DFT results

[OFR2] Sn3AgZr5 in #193, Cd-on-Ag substitution (Cd_Ag), 1 in every 4 substituted: density of states within about 0.4 eV of the Fermi level = 0.752 states/eV per atom
[PBEsol] CuSr2O3 in #71 (remark: doubtful: it relaxed to a cell whose proportions differ from the given one's by over 8%): density of states within about 0.4 eV of the Fermi level = 0.137 states/eV per atom
[HSE06] Sn5Ge2Si5 in #6, Bi-on-Sn substitution (Bi_Sn) (next to 1 Ge and 3 Sn), 1 in every 10 substituted: density of states within about 0.4 eV of the Fermi level = 0.161 states/eV per atom
[optB88-vdW] Sn2AgTeSe3 in #166, neutral vacancy on the Ag sublattice (V_Ag), simulation box of 28 atoms: density of states within about 0.4 eV of the Fermi level = 0.369 states/eV per atom
[PBEsol] Sn4Pt4MnLi3 in #215 (remark: not the ground state): density of states within about 0.4 eV of the Fermi level = 0.527 states/eV per atom, spin polarisation near the Fermi level = -15.73 %, shear modulus (Hill average) = 19.78 GPa, Young's modulus (Hill average) = 55.45 GPa, highest zone-centre vibration of the computed cell = 330.7 cm⁻¹, largest spin moment on one atom = 3.724 μB
[HSE06] Pt5P2 in #15: density of states within about 0.4 eV of the Fermi level = 0.296 states/eV per atom
[r2SCAN] SnAu3Ag in #15 (remark: doubtful: this method may have relaxed the cell to another structure than the given one): density of states within about 0.4 eV of the Fermi level = 0.279 states/eV per atom
[PBEsol] Sn4Zn3AgCa2 in #21, Ga-on-Sn substitution (Ga_Sn) (site 2 of 3), 1 in every 12 substituted: density of states within about 0.4 eV of the Fermi level = 0.268 states/eV per atom
[LDA] Nb4SeS11 in Pm: density of states within about 0.4 eV of the Fermi level = 0.252 states/eV per atom
[LDA] Cu5Pt7 in #25, neutral interstitial H (H_i), simulation box of 36 atoms: density of states within about 0.4 eV of the Fermi level = 0.731 states/eV per atom
[r2SCAN] Ni5Fe4Y2La in #5: density of states within about 0.4 eV of the Fermi level = 0.794 states/eV per atom, spin polarisation near the Fermi level = -47.99 %, largest spin moment on one atom = 2.760 μB, energy of mixing from LaY2Ni9 and LaY2Fe9 in the R-3m structure = 9.957 meV/atom
[PBEsol] Cd4SnSTe2Se2 in C2/m: density of states within about 0.4 eV of the Fermi level = 0.158 states/eV per atom